First-principles data

Q: What does RPBE//rev-vdW-DF2 give for SiHI2* on Si-terminated IrSi(011) (b < a < c) at a preadsorbed F coverage of 5.1 nm⁻² (1.57 nm² cell) (remark: the same calculation in rev-vdW-DF2 missed its lab check on clean surfaces; an adsorbed state may be short-lived)?
A: The E_ads − E_ads(clean surface), positive if weaker is 0.70 eV.

Q: What does DFT-r2SCAN give for an Al vacancy near the SiO2/Al0.25Ga0.75N interface, polar faces of Al0.25Ga0.75N (5.9 Å into the Al0.25Ga0.75N from interface 1, the metal face, (0001), of Al0.25Ga0.75N against SiO2, at a site bonded to 4 N, Fermi level at the VBM of Al0.25Ga0.75N, against fcc Al) (remark: one site in one model; a broken-symmetry spin state; not checked against measurements)?
A: The formation energy (q = +1) is 9.01 eV and the formation energy (q = 0) is 9.11 eV.

Q: What does ωB97M-V//ωB97X-D3(BJ) give for the gas-phase WH2Cl4 + AlH3 ligand-exchange product complex before dissociation into WH3Cl3 and AlH2Cl (singlet) (remark: not checked against measurements)?
A: The enthalpy at 298 K with respect to the infinitely separated reactants is -241.4 kJ mol⁻¹.

Task: estimate the PBE0-D3(BJ) on r2SCAN+rVV10 geometries result for the reaction Hf-O + NH3 → Hf-NH2 + H-O of one molecule with one Hf-O bond in HfAl2O5 glass (at one 2.12 Å bond picked as typical, with the attacked Hf bonded to 6 O, and the leaving O to 2 Al and 1 Hf at angles of 117° and 132° to the bond) (remark: the same calculation in r2SCAN+rVV10 missed its lab check on reaction energies; a learned potential made the glass; other bonds change too; the search is unsure in glasses with a metal; the attacked bond doesn't fully break).
Answer: energy of reaction from the separated gas molecule and glass, negative when energetically favored 1.76 eV

Q: What does r2SCAN on r2SCAN+rVV10 geometries give for a C atom (bonded to 3 H and Al; C-Al 1.97 Å) of intact adsorbed AlMe3 on hydroxylated α-quartz SiO2(10-10) with 7.6 vicinal silanol groups per nm² (coverage 0.76 per nm²)?
A: The ground-state partial charge on C from Bader analysis is -0.73 e, the final-state Bader charge of C, including the core-hole charge is -1.36 e and the Bader electrons gained by the adsorbate upon core-hole creation (overestimates the charge transfer) is 0.06.

Task: estimate the RPBE//rev-vdW-DF2 result for SiCl4* dissociation into SiCl3* and Cl* on Si-terminated Mo3Si(110) with 11.8 preadsorbed N atoms per nm² (1.35 nm² cell) (remark: the layer has a lower arrangement that the search missed; the surface itself rearranges; counts from the reactant's rearranged layer; may include a further rebuilding of the surface).
Answer: apparent activation energy relative to the gas-phase reactant 0.97 eV

Q: What does r2SCAN molecular dynamics give for the recoil ejection of SiCl from the surface of Si(100)-2×1 fully covered by Cl-Si-Si-Cl dimers (kick 25° from the outward normal at a random open azimuth to the group SiCl as a whole, which has 3 Si-Si bonds to the surface and whose Si lies 1.94 Å below the highest atom, 1.18 nm² cell at 0 K, one trajectory after a recoil of 9.442 eV)?
A: The outward z-displacement of SiCl at time 145.93 fs is 3.55 Å, the outward z-displacement of SiCl at time 179.79 fs is 4.03 Å, the outward z-displacement of SiCl at time 214.77 fs is 4.51 Å, the outward z-displacement of SiCl at time 253.08 fs is 5.03 Å and the outward z-displacement of SiCl at time 292.35 fs is 5.54 Å.

Q: What does DFT-r2SCAN give for a W-on-Hf substitution in polar orthorhombic HfO2 (space group Pca21) (net spin 1 μB at charge -5 and 0 μB at charge -6) (remark: one charge is never the lowest (negative U); the same atoms are lower as another defect; an unsure charge correction; one charge would lose its carrier to a band; the host itself traps this carrier about as well; this method missed its lab check)?
A: The ε(-5/-6) − Ev is 4.99 eV and the Ec − ε(-5/-6) is -0.06 eV.

Task: estimate the DFT-PBEsol result for a Ta interstitial defect in theta-Al2O3 (in the lowest form on its migration path) (remark: a rival form or path lies close; the supercell may bias an open shell's anisotropy; not checked against measurements).
Answer: lowest principal value of the elastic dipole tensor for q = +2, EF = E_VBM (positive = expansive) 20.2 eV, intermediate principal component of the defect elastic dipole in charge state +2, Fermi energy at the valence-band maximum, positive for a defect that expands the host 27.0 eV and highest principal component of the elastic dipole tensor, P_max (charge state +2, Fermi level at the valence band maximum, positive for expansion of the host) 33.0 eV

Q: What does DD-r2SCAN give for Cu on Si's site in 3C-SiC (space group F-43m) (net spin 2 μB at charge -1 and 1 μB at charge -2) (remark: the spin is unsure; such values missed their lab check)?
A: The PL band width W(0 K) for hole capture by the -2 state is 0.33 eV.

Q: What does RPBE//rev-vdW-DF2 give for adsorbed HI on Ru(0001) with preadsorbed CH2CHCH2 at 2.9 per nm² (1.02 nm² cell) (remark: the same calculation in rev-vdW-DF2 missed its lab check on clean surfaces)?
A: The adsorption energy E_ads (negative = bound) is 0.25 eV.

Q: What does DFT-r2SCAN give for Tl-substituted 4H-SiC (P63mc, 2.78% of Si atoms replaced, dopant density 1.3×10²¹ cm⁻³) (periodic array of neutral dopants, site beside 4 C (hexagonal), at the undoped r2SCAN lattice, site symmetry 3m, no spin-orbit coupling) (remark: not checked against measurements; another form is close in energy, and other methods may prefer it)?
A: The spin magnetic moment per dopant atom is 0.97 μB, the local magnetic moment of Tl is 0.08 μB and the magnetic moment on the atoms neighboring Tl is 0.32 μB.

Q: What does PBEsol ΔSCF on r2SCAN+rVV10 geometries give for an N atom (in C6H18N3Zr; bonded to 2 C and Zr; one of 3 alike) of the adsorbed product of the step O-H* + Zr(NMe2)4 → O-Zr(NMe2)3* + HNMe2 on ZnO(10-10) (wurtzite), hydroxylated, with 3.0 terminal OH/nm², 3.0 bridging OH/nm² and 3.0 H2O/nm² (coverage 0.75 per nm²) (remark: not checked against measurements; the product may have lower forms)?
A: The N 1s binding energy shift with respect to N bound to 2 C and one Zr in gas-phase TDMAZr is -0.79 eV.

Q: What does DFT-PBEsol give for Mn substituted at Sc sites of the Al3Sc(111)/3C-SiC(111) coincidence interface, Si-terminated on the 3C-SiC side (one solute atom per 1.16 nm², matched at 4:13 surface cells, rotated by 13.9°, SiC strained by 4.1% and 4.1%) (remark: the same calculation in r2SCAN missed its lab check; an idealized interface, with no sites tried inside the SiC; the conductor would break within itself first)?
A: The Rice-Wang change in work of separation per solute atom, solute on the Al3Sc fracture surface (negative if embrittling) is 0.99 eV.

Task: estimate the DFT-r2SCAN result for a Be interstitial defect in Ti5Si3 (titanium silicide) (space group P63/mcm) (remark: not checked against measurements).
Answer: E_sol(Be) vs. bulk Be 0.84 eV

Task: estimate the r2SCAN+rVV10//rev-vdW-DF2 result for the reaction chd* → cyclo[CH2CHCHCHCHCH]* + H* on Mo(110) precovered with 5.3 Br per nm² (1.12 nm² cell, chd: 1,3-cyclohexadiene) (remark: the same calculation in rev-vdW-DF2 missed its lab check on clean surfaces' barriers; the layer rearranges into a higher form than its reference, and a lower one may exist; any barrier to entering the layer is left out).
Answer: apparent activation energy relative to the gas-phase reactant -1.42 eV